Simulation summary

Crystal  System  Method  Remark  A(¹¹⁵In) principal value (smallest in magnitude) [MHz]  Principal ¹¹⁵In hyperfine coupling constant of intermediate magnitude [MHz]  ¹¹⁵In HFC tensor principal value of greatest magnitude [MHz]
InP  complex of a substitutional Si impurity at the In site and a P-on-In antisite defect, charge +2, spin 1/2, about Cs symmetry, nucleus: In with 4 P at 2.54 to 2.63 Å, 6.7 Å from the atom with the most spin  HSE06  the isotropic part lacks core polarization  111  113  149